First-principles data

According to GGA-PBEsol, Mo5 Nb6 Pt1 (space group Immm, no. 71) has a bulk modulus of 236 GPa.
According to SevenNet-l3i5 (machine-learned potential), the (100) surface of Ti2VO4 (space group Fdd2) (7.1 Å film) has a surface formation energy of 1.12 J m⁻².
According to HSE06+D3(BJ), an isolated sheet of Se8 V1 Zr3 (space group R-3m, no. 166) (2 layers) (remark: doubtful: the run may have ended in a false, metastable or unconverged electronic or spin state) has a theoretical electronic band gap of 0.00 eV.
At the GGA-PBEsol level, the (110) face of Al3 Cu1 Ni4 (space group P4/mmm, no. 123) (10.2 Å film) shows a work function Φ of 4.86 eV.